Computed values

| crystal | system | theory | remark | Ru 3d5/2 binding energy (referenced to the Fermi level, calibrated to one measured line) [eV] | Ru 3d5/2 core-level shift with respect to the substrate line [eV] |
|---|---|---|---|---|---|
| pristine ruthenium (0001) substrate | surface Ru atom (bonded to 9 Ru, and to C of the adsorbate; level with the adsorbate-free surface's top heavy atom; one of 6 alike) beside reacted InMe3 (split into CH3In (on Ru) and 2 × CH3 (on Ru)), adsorbed at a surface density of 0.99 × 10¹⁴ per cm² | PBEsol ΔSCF on r²SCAN+rVV10 geometries | its lab check passed, but had no case like this; other products may be lower | 279.80 | -0.19 |